Q: What does r2SCAN give for the (110) Cu2Ge3O8 surface (#12) (film thickness 9.7 Å) (remark: not the ground state; doubtful: two programs disagree under PBEsol)?
A: The largest spin moment on one atom is 0.702 μB.

Task: estimate the r2SCAN+rVV10 result for BaOsCoO6 (P312).
Answer: largest spin moment on one atom 0.533 μB

Q: What does r2SCAN give for a substitutional ruthenium impurity at the tantalum site (Ru_Ta) in trirutile magnesium tantalate (1 in every 8 substituted) (remark: doubtful)?
A: The largest spin moment on one atom is 1.767 μB.

Q: What does TASK give for a substitutional rhenium impurity at the silicon site (Re_Si) in quartz (silicon dioxide) (#154) (1 in every 9 substituted) (remark: doubtful: differences from other cells or methods may come from unequal k-meshes, smearings or other settings)?
A: The largest spin moment on one atom is 0.896 μB.

Task: estimate the BLYP result for the scandium nickel iodide Sc7NiI12 (#148).
Answer: largest spin moment on one atom 0.582 μB

Task: estimate the TM result for intermetallic HfCrRuAl (#216).
Answer: largest spin moment on one atom 2.879 μB

Q: What does PBEsol give for the (010) facet of uranium chromium nitride U2CrN3 (#71) (film thickness 3.7 Å) (remark: doubtful)?
A: The largest spin moment on one atom is 2.481 μB.

Task: estimate the PBEsol result for the (110) intermetallic ZrTi4Co surface (#123) (film thickness 6.3 Å) (remark: doubtful).
Answer: largest spin moment on one atom 0.347 μB

Q: What does HSE06 give for InMnF3 (Ama2) (remark: not the ground state)?
A: The largest spin moment on one atom is 4.321 μB.

Task: estimate the HSE06 result for a film with its surfaces parallel to the (010) planes of titanium tantalum oxide TiTaO4 (thickness ≈ 11 Å, indices referred to the ordered cell, Se substituted for the outermost O).
Answer: largest spin moment on one atom 0.727 μB

Task: estimate the PBEsol result for the (010) facet of BaNiF4 (barium nickel fluoride) (#36) (film thickness 14.4 Å).
Answer: largest spin moment on one atom 1.635 μB

Task: estimate the HSEsol result for the hafnium titanium vanadium selenide Hf2Ti2VSe10 (#12).
Answer: largest spin moment on one atom 1.722 μB